{"formula": "CH3CH2C(C)O(ads) on Ru(10-15)", "xc": "rev-vdW-DF2", "closest C(ads)–Ru(surf) contact [angstrom]": 1.99, "closest O(ads)–Ru(surf) contact [angstrom]": 2.14, "longest intra-adsorbate C-C bond length [angstrom]": 1.52, "d(C–O) in the adsorbate [angstrom]": 1.35}